Calculated properties

## In2 Zn1 (I4/mcm)
WC results
frequency of the lowest Γ-point optical mode (negative values denote imaginary frequencies): 53.93 cm-1

## In5 Ni4 Sn3 (P-43m)
PET-OMat-S (machine-learned potential) results
formation energy from the elements: -0.18 eV/atom

## Sn3S2SeTe3 (R3)
HSE results
remark: doubtful: it includes the strain energy of another functional's geometry
formation energy from the elements: -0.13 eV/atom

## C2 Ga2 Ti3 V1 (P3m1)
GGA-PBEsol results
bulk modulus B_0: 158 GPa

## Co1 Fe2 Sn3 (Cmmm)
r²SCAN results
DOS near E_F (about ±0.2 eV): 0.597 states/eV per atom
spin polarisation near the Fermi level: -32.29 %
maximum atom-resolved spin moment: 2.707 μ_B

## Br4 Cl2 Li2 Re1 (P-1)
GGA-PBEsol results
remark: not the ground state
net spin moment: 0.33 μB/atom

## Ba3As2P4N8O6 (P-1), +2.4% uniaxial strain along [001], other dimensions held
HSE results
calculated energy gap: 5.22 eV

## Ba2 Cu1 Ni1 O4 (C2/m), (001) plane strained biaxially by -2%
SevenNet-l3i5+D3(BJ) (machine-learned potential) results
cell volume per atom: 15.4 Å3/atom

## Cu2 S1 Se3 Si1 Sr1 (P1)
r²SCAN results
directionally averaged hole effective mass (harmonic mean): 0.902 m_0

## Ge1 La2 Y1 (P4/mmm)
SCAN+rVV10 results
cell volume per atom: 27.4 Å3/atom

## Li1 Na7 O4 (P-43m)
PBEsol+D3(BJ) results
cell volume per atom: 12.9 Å3/atom

## Ga1 Na1 O4 Pb1 (I-4)
LDA results
remark: doubtful: it relaxed to a cell whose proportions differ from the given one's by over 8%
cell volume per atom: 15.6 Å3/atom

## Cl4 Cs1 K1 Pd1 (Pmmm)
LDA results
formation energy from the elements: -1.71 eV/atom

## Cu1 F2 O2 Pb2 (I4/mmm)
r²SCAN results
frequency of the lowest Γ-point optical mode (negative values denote imaginary frequencies): -43.08 cm-1

## triclinic CaGe2O5, +2% biaxial (100) strain at constant perpendicular cell length
HISS results
calculated energy gap: 5.46 eV

## Ag1 I3 Na2 (Immm)
GGA-PBEsol results
conduction-band effective mass: 0.24 m_0

## wurtzite aluminum antimonide (P63mc)
HSE results
calculated lowest direct bandgap: 1.613 eV
measured: AlSb (phase not stated): smallest direct gap = 2.3 eV (0 K, at zone centre)

## half-Heusler MgCuSb
PET-OMAD-S (machine-learned potential) results
shear modulus (VRH average): 36.74 GPa
Young's modulus (Voigt–Reuss–Hill average): 93.47 GPa
single-crystal elastic constant C11: 104.9 GPa
single-crystal elastic constant C12: 50.00 GPa
single-crystal elastic constant C44: 44.66 GPa
highest zone-center phonon frequency of the computed cell: 234.9 cm-1

## Na1 O2 Tb1 (I41/amd), (001) plane strained biaxially by -0.5%
r²SCAN results
remark: without LO-TO splitting
top zone-centre optical mode: 408 cm-1

## Cd1 Cu1 La2 Si2 (P-6m2)
HSEsol+SOC results
calculated energy gap: 0.00 eV

## hexagonal MnCoGe, uniaxial strain ∥ [11-20]: +3%, transverse dimensions constant
GGA-PBEsol results
frequency of the lowest Γ-point optical mode (negative values denote imaginary frequencies): 101.4 cm-1

## Mg1 O2 Zn1 (P-6m2), at p = 3 GPa
GW (G0W0 from PBE) results
calculated energy gap: 3.09 eV
measured: Mg0.5Zn0.5O (alloy): band gap = 4.5 eV (film)

## pyrochlore lutetium titanate
r²SCAN results
calculated energy gap: 3.07 eV

## Al1 Ga1 Nb1 Ti1 (Pmmm)
PBEsol+DMFT results
largest screened d-shell local moment in the paramagnetic phase: 0.143 μ_B
largest equal-time local magnetic moment of any d shell: 1.712 μ_B
quasiparticle mass renormalisation: 1.152

## In1 N4 Sc2 Y1 (P4mm), +2.25% biaxial (001) strain at constant perpendicular cell length
GW (G0W0 from r²SCAN) results
calculated energy gap: 1.46 eV

## ZnAl2SnO6 (P-3m1)
MACE-MPA-0+D3(BJ) (machine-learned potential) results
bulk modulus B_0: 129 GPa

## CaCd3O4 (Cmmm)
HSE results
formation energy from the elements: -1.54 eV/atom

## Ga2 Ir3 Zn1 (P4/mmm)
optB88-vdW results
calculated energy gap: 0.00 eV

## Al1 Nb1 Ni1 Ru1 (P4mm)
rSCAN results
DOS near E_F (about ±0.2 eV): 0.823 states/eV per atom
mean magnitude of the group velocity on the Fermi surface: 3.413 10⁵ m/s

## Hf2 O1 Se1 (R3m)
GGA-PBEsol results
cell volume per atom: 15.0 Å3/atom

## Ga1 Rh1 V6 (Pm-3)
PET-OMat-S (machine-learned potential) results
formation energy from the elements: -0.26 eV/atom

## Cd2 S2 Se3 Zn3 (Imm2), -2.25% uniaxial strain parallel to [010]
LDA results
cell volume per atom: 22.4 Å3/atom